Simulation summary

## InGaZnO4 in a low-density amorphous state at 5.24 g/cm³, Ga atom (with a share of the trapped electrons; neighbours O at 1.85, 1.96 and 2.06 Å; nearest metal Zn at 2.41 Å; 1.71 Å from the defect) at an O vacancy (charge 0; the missing O was bonded to 2 Ga and 1 Zn; nearest metals Ga at 1.7 Å, Ga at 1.8 Å, Zn at 1.9 Å, Zn at 2.9 Å and Zn at 3.6 Å)
HSE06 on r²SCAN geometries results
remark: such values missed their lab check; a learned potential made the glass
⁷¹Ga NMR quadrupolar coupling parameter C_Q: -35.2 MHz
asymmetry parameter of the nuclear quadrupole interaction: 0.55